{"compound": "zinc silicate-V", "space_group": "Imma, #74", "system": "Cu(Zn) (site 2 of 3), on 1 of 8 sublattice sites", "method": "r²SCAN+rVV10", "substitution energy [eV]": 2.12}
{"compound": "LiLaC₂N₄", "space_group": "P2₁/m, #11", "system": "Na(Li), on 1 of 4 sublattice sites", "method": "optB88-vdW", "remark": "doubtful: it includes the strain energy of another functional's geometry", "substitution energy [eV]": 0.68}
{"compound": "Ca₃Mg₇Ag₄", "space_group": "C2/m, #12", "system": "In(Mg) (site 2 of 4), on 1 of 21 sublattice sites", "method": "r2SCAN meta-GGA", "substitution energy [eV]": -0.49}
{"compound": "TiIrP", "space_group": "P31m, #157", "system": "S(P) (9-fold site), on 1 of 9 sublattice sites", "method": "HSE06 hybrid DFT", "remark": "doubtful: it includes the strain energy of another functional's geometry", "substitution energy [eV]": 0.91}
{"compound": "MgPd₂Au₅", "space_group": "Pbam, #55", "system": "Ag(Pd), on 1 of 8 sublattice sites", "method": "r2SCAN meta-GGA", "substitution energy [eV]": 0.39}
{"compound": "In5Ga3PAs7", "space_group": "Pmm2", "system": "Al substituting for Ga (next to 3 As and 1 P), 1 in 6", "method": "HSE06 hybrid DFT", "remark": "doubtful: it includes the strain energy of another functional's geometry", "substitution energy [eV]": -0.37}
{"compound": "Ca2Rh3Pt", "space_group": "R-3m", "system": "Ba substituting for Ca, 1 in 8", "method": "PET-OMat-S (machine-learned potential)", "substitution energy [eV]": 1.29}
{"compound": "Ti₂NbCo₆Pt₃", "space_group": "Pm, #6", "system": "Cu(Pt) (next to 8 Co, 2 Nb and 2 Ti), on 1 of 6 sublattice sites", "method": "SOGGA11", "remark": "doubtful: it includes the strain energy of another functional's geometry", "substitution energy [eV]": 1.28}
{"compound": "La₂Ni₃MnGe₄", "space_group": "P4̄m2, #115", "system": "Al(Ge) (site 1 of 3), on 1 of 16 sublattice sites", "method": "r2SCAN meta-GGA", "substitution energy [eV]": 0.00}
{"compound": "Sr2Ag5Al3", "space_group": "C222", "system": "Cd substituting for Ag (site 4 of 4), 1 in 15", "method": "DFT-LDA", "remark": "doubtful: it includes the strain energy of another functional's geometry", "substitution energy [eV]": 0.00}
{"compound": "LaPt₄Zn", "space_group": "Cmmm, #65", "system": "Al(Zn), on 1 of 6 sublattice sites", "method": "HSE06 hybrid DFT", "remark": "doubtful: it includes the strain energy of another functional's geometry", "substitution energy [eV]": -1.34}
{"compound": "B2 VRu", "system": "Au(V), on 1 of 16 sublattice sites", "method": "SevenNet-0 (machine-learned potential)", "substitution energy [eV]": 1.14}
{"compound": "Sr₃Cd₂P₄", "space_group": "C2/m, #12", "system": "Si(P) (8-fold site), on 1 of 16 sublattice sites", "method": "PET-OMat-S (machine-learned potential)", "substitution energy [eV]": 1.30}
{"compound": "wolframite-type ScTaO4", "space_group": "P2/c", "system": "Hf substituting for Ta, 1 in 4", "method": "r2SCAN meta-GGA", "remark": "doubtful", "substitution energy [eV]": 1.42}
{"compound": "ordered Mg₀.₂Hg₀.₈Te", "space_group": "Cm, #8", "system": "In(Hg) (site 3 of 4), on 1 of 12 sublattice sites", "method": "PET-OMat-S (machine-learned potential)", "substitution energy [eV]": -0.38}
{"compound": "SrPt₂B", "space_group": "P3₂12, #153", "system": "Cl(B), on 1 of 9 sublattice sites", "method": "r²SCAN+SOC", "remark": "doubtful: it includes the strain energy of another functional's geometry", "substitution energy [eV]": 0.49}
{"compound": "wurtzite boron phosphide", "space_group": "P6₃mc, #186", "system": "Mn(B), on 1 of 36 sublattice sites", "method": "PET-OMat-S (machine-learned potential)", "substitution energy [eV]": 3.00}
{"compound": "Mo₄Al₃", "space_group": "I4/mmm, #139", "system": "Mn(Mo) (next to 6 Al and 8 Mo), on 1 of 20 sublattice sites", "method": "MACE-MPA-0 (machine-learned potential)", "substitution energy [eV]": 0.26}
{"compound": "ordered In₁.₅Ga₁.₅N₂As", "space_group": "P3m1, #156", "system": "Sn(Ga) (site 2 of 3), on 1 of 9 sublattice sites", "method": "SevenNet-0 (machine-learned potential)", "substitution energy [eV]": 0.39}
{"compound": "WPt₆Ag", "space_group": "P4/mmm, #123", "system": "Mg(Ag), on 1 of 4 sublattice sites", "method": "r2SCAN meta-GGA", "substitution energy [eV]": -2.33}
{"compound": "Sr2CuZn7", "space_group": "C222", "system": "Ni substituting for Zn (site 4 of 5), 1 in 21", "method": "SevenNet-0 (machine-learned potential)", "substitution energy [eV]": 0.08}
{"compound": "calcium nitride", "space_group": "R3̄c, #167", "system": "Bi(Ca), on 1 of 18 sublattice sites", "method": "HSE06 hybrid DFT", "remark": "doubtful: it includes the strain energy of another functional's geometry", "substitution energy [eV]": 2.83}
{"compound": "Ca₄MgGa₃", "space_group": "P4/mmm, #123", "system": "Hg(Ga) (site 1 of 3), on 1 of 12 sublattice sites", "method": "DFT-LDA", "remark": "doubtful: it includes the strain energy of another functional's geometry", "substitution energy [eV]": -0.41}
{"compound": "δ′-niobium nitride", "space_group": "P6₃/mmc, #194", "system": "Ti(Nb), on 1 of 18 sublattice sites", "method": "MACE-MPA-0 (machine-learned potential)", "substitution energy [eV]": -1.37}